r2SCAN run on monoclinic Cs3PaO4 [C2, #5] finished: theoretical density = 5.89 g/cc, energy relative to the most stable decomposition products = 6 meV atom⁻¹, atomization energy per atom = 5.01 eV/atom
PBE run on orthorhombic Rb2Mn3S4 [Ibam, #72] finished: theoretical density = 3.22 g/cc, atomization energy per atom = 3.61 eV/atom; vs expt.: density = 3.37 g/cm³ (orthorhombic, Cs2Mn3S4 type, single crystal, pycnometry)
r2SCAN run on filled skutterudite LaOs4P12 [Im-3, #204] finished: theoretical density = 7.91 g/cc, energy relative to the most stable decomposition products = -10 meV atom⁻¹, atomization energy per atom = 5.24 eV/atom, DOS at EF = 0.30 per eV per atom
r2SCAN+rVV10 run on ZrBr [P3m1] finished: theoretical density = 5.71 g/cc, energy relative to the most stable decomposition products = 51 meV atom⁻¹, atomization energy per atom = 4.86 eV/atom, DOS at EF = 0.44 per eV per atom
r2SCAN run on monoclinic Ba2LaTaAs5 [P21/m, #11] finished: theoretical density = 6.75 g/cc, energy relative to the most stable decomposition products = 39 meV atom⁻¹, atomization energy per atom = 4.51 eV/atom, DOS at EF = 0.39 per eV per atom
PBE run on W6Co7 [R-3m] finished: theoretical density = 15.11 g/cc, energy relative to the most stable decomposition products = 17 meV atom⁻¹, atomization energy per atom = 6.63 eV/atom, DOS at EF = 0.83 per eV per atom
r2SCAN+rVV10 run on orthorhombic Y3AlC3 [Pmma, #51] finished: theoretical density = 4.39 g/cc, energy relative to the most stable decomposition products = -10 meV atom⁻¹, atomization energy per atom = 6.23 eV/atom, DOS at EF = 0.29 per eV per atom
r2SCAN run on K2Ge2O5 [R3] finished: theoretical density = 3.10 g/cc, atomization energy per atom = 4.46 eV/atom
r2SCAN run on SrTa2O6 [P63/mcm] finished: theoretical density = 6.94 g/cc, energy relative to the most stable decomposition products = 40 meV atom⁻¹, atomization energy per atom = 7.12 eV/atom
PBE run on tetragonal OsGa2Al [P42/mnm, #136] finished: theoretical density = 8.14 g/cc, energy relative to the most stable decomposition products = 65 meV atom⁻¹, atomization energy per atom = 4.54 eV/atom
PBE run on tetragonal NaGdF4 [I41/amd, #141] finished: theoretical density = 5.01 g/cc, energy relative to the most stable decomposition products = -35 meV atom⁻¹, atomization energy per atom = 5.20 eV/atom
r2SCAN run on orthorhombic AlH3 [Cmcm, #63] finished: theoretical density = 1.28 g/cc, energy relative to the most stable decomposition products = -64 meV atom⁻¹, atomization energy per atom = 2.71 eV/atom; vs expt.: AlH3 (R-3c): density = 1.48 g/cm³, cohesive energy = 2.67 eV per atom